Q: What does optB88-vdW//rev-vdW-DF2 give for the reaction TiCpCl* → Ti(Cp)* + Cl* on Si-terminated C49-TiSi2(021) (axes a < c < b) (remark: the same calculation in rev-vdW-DF2 missed its lab check; the surface itself rearranges; the saddle has no imaginary mode on a rigid slab; the barrier may be far too high, as the path may not begin at the reactant's lowest pose)?
A: The transition-state energy relative to the adsorbed reactant is 0.60 eV.

Q: What does RPBE//rev-vdW-DF2 give for CH₂NH₂(ads) → CHNH₂(ads) + H(ads) on NiSi(111) with mixed Ni/Si termination?
A: The transition-state energy relative to the adsorbed reactant is 1.25 eV.

Q: What does RPBE//rev-vdW-DF2 give for CH₂NCH* → CH₂* + HCN* on Hf/N-terminated HfN(100) (remark: the program warned about an electronic state)?
A: The transition-state energy relative to the adsorbed reactant is 0.82 eV.

Q: What does rev-vdW-DF2 give for the reaction CH3NH2* → CH2NH2* + H* on Si-terminated MnP-type RhSi(011) (axes b < a < c) (remark: this method missed its lab check)?
A: The transition-state energy relative to the adsorbed reactant is 1.47 eV and the apparent activation barrier, referenced to the gas-phase reactant is 0.02 eV.

Task: estimate the RPBE//rev-vdW-DF2 result for CHCHCHCH* → CHCHCHC* + H* on the Si-terminated tetragonal MoSi₂(112) surface.
Answer: transition-state energy relative to the adsorbed reactant 0.81 eV

Task: estimate the optB88-vdW//rev-vdW-DF2 result for the reaction SiHCl2* → SiHCl* + Cl* on Ru(0001) (remark: the same calculation in rev-vdW-DF2 missed its lab check; the barrier may be far too high, as the path may not begin at the reactant's lowest pose).
Answer: transition-state energy relative to the adsorbed reactant 0.53 eV

Task: estimate the rev-vdW-DF2 result for the decomposition of surface-bound SiHCl₂ to surface-bound SiHCl and chlorine adatom on Rh(211) (remark: this method missed its lab check).
Answer: transition-state energy relative to the adsorbed reactant 0.01 eV

Q: What does r2SCAN+rVV10//rev-vdW-DF2 give for the reaction Al(N(CH3)3)* → Al* + N(CH3)3* on Al-terminated θ-CuAl2(001) (remark: the same calculation in rev-vdW-DF2 missed its lab check)?
A: The transition-state energy relative to the adsorbed reactant is 0.54 eV.

Task: estimate the r2SCAN+rVV10//rev-vdW-DF2 result for AlCl* → Al* + Cl* on Mo(321) (remark: the same calculation in rev-vdW-DF2 missed its lab check).
Answer: transition-state energy relative to the adsorbed reactant 0.11 eV and apparent activation barrier, referenced to the gas-phase reactant -4.10 eV

Q: What does RPBE//rev-vdW-DF2 give for the decomposition of surface-bound CH₃CH to surface-bound CH₂CH and hydrogen adatom on Cu(111)?
A: The transition-state energy relative to the adsorbed reactant is 1.00 eV.

Q: What does RPBE//rev-vdW-DF2 give for the reaction PO* → O* + P* on Al/Co-terminated CoAl(110)?
A: The transition-state energy relative to the adsorbed reactant is 0.50 eV.

Task: estimate the r2SCAN+rVV10//rev-vdW-DF2 result for the reaction SiH3CH3* → CH3* + SiH3* on Si-terminated PtSi(011) (axes b < a < c) (remark: the same calculation in rev-vdW-DF2 missed its lab check).
Answer: transition-state energy relative to the adsorbed reactant 1.16 eV and apparent activation barrier, referenced to the gas-phase reactant 0.83 eV

Task: estimate the optB88-vdW//rev-vdW-DF2 result for the decomposition of surface-bound C₂H₆ to surface-bound C₂H₅ and hydrogen adatom on Pt(111) (remark: the same calculation in rev-vdW-DF2 missed its lab check).
Answer: transition-state energy relative to the adsorbed reactant 0.71 eV and apparent activation barrier, referenced to the gas-phase reactant 0.36 eV

Q: What does rev-vdW-DF2 give for TaBr₃(a) → TaBr₂(a) + Br(a) on the Si-terminated (101̄2) face of TaSi₂ (remark: this method missed its lab check; the surface itself rearranges)?
A: The transition-state energy relative to the adsorbed reactant is 0.27 eV.

Q: What does r2SCAN+rVV10//rev-vdW-DF2 give for Al/Ni-terminated NiAl(110): AlH(N(CH₃)₃)* -> AlH* + N(CH₃)₃* (remark: the same calculation in rev-vdW-DF2 missed its lab check)?
A: The transition-state energy relative to the adsorbed reactant is 0.76 eV.

Task: estimate the rev-vdW-DF2 result for Ti(NH₃)I(ads) → Ti(NH₂)I(ads) + H(ads) on TiN(100) with mixed N/Ti termination (remark: this method missed its lab check).
Answer: transition-state energy relative to the adsorbed reactant 0.42 eV

Q: What does optB88-vdW//rev-vdW-DF2 give for cyclo[CH(SiI₃)CHCHCHCH]* ⟶ cyclo[CH(SiI₂)CHCHCHCH]* + I* on Mo₃Si(110) with Si termination (remark: the same calculation in rev-vdW-DF2 missed its lab check)?
A: The transition-state energy relative to the adsorbed reactant is 0.39 eV and the apparent activation barrier, referenced to the gas-phase reactant is -1.98 eV.

Q: What does RPBE//rev-vdW-DF2 give for the decomposition of surface-bound AlF₂ to surface-bound AlF and fluorine adatom on Ir(111)?
A: The transition-state energy relative to the adsorbed reactant is 1.26 eV.

Q: What does RPBE//rev-vdW-DF2 give for the reaction SiCl3OH* → SiCl3* + OH* on Si-terminated tetragonal WSi2(112) (remark: the saddle is mainly another motion than the bond's breaking; the reactant is unbound in this method, so this means little)?
A: The transition-state energy relative to the adsorbed reactant is 0.81 eV.

Q: What does rev-vdW-DF2 give for the reaction Mo(N(CH3)2)2(NH)* → Mo(HN(CH3)2)(N(CH3)2)N* on Mo/N-terminated β-Mo2N(001) (remark: this method missed its lab check)?
A: The transition-state energy relative to the adsorbed reactant is 1.51 eV.

Task: estimate the RPBE//rev-vdW-DF2 result for Al–amidinate bond cleavage in Al(N(CH₃)₂)(Me-amd)* yielding Al(N(CH₃)₂)* + Me-amd* on IrAl(110) with Al/Ir termination (Me-amd: N,N'-dimethylacetamidinate) (remark: DFT didn't follow the whole path).
Answer: transition-state energy relative to the adsorbed reactant 1.09 eV

Q: What does optB88-vdW//rev-vdW-DF2 give for the reaction chain-C6* → CCCC* + C2* on Al-terminated γ-TiAl(110) (chain-C6: a chain of bare carbon atoms) (remark: the same calculation in rev-vdW-DF2 missed its lab check)?
A: The transition-state energy relative to the adsorbed reactant is 0.98 eV.

Q: What does rev-vdW-DF2 give for SiI₄_ad → SiI₃_ad + I_ad on δ-Ni₂Si (100) (Ni-terminated, axes b < a < c) (remark: this method missed its lab check; the saddle has no imaginary mode on a rigid slab; the barrier may be too low, as DFT didn't follow the whole path; it probably has a faster way to split; the saddle is mainly another motion than the bond's breaking)?
A: The transition-state energy relative to the adsorbed reactant is 0.01 eV and the apparent activation barrier, referenced to the gas-phase reactant is -1.99 eV.

Task: estimate the rev-vdW-DF2 result for CH₃C(O)CHC(CH₂)O(ads) → CH₃CCHC(CH₂)O(ads) + O(ads) on CoSi(100) with mixed Co/Si termination (remark: this method missed its lab check).
Answer: transition-state energy relative to the adsorbed reactant 1.34 eV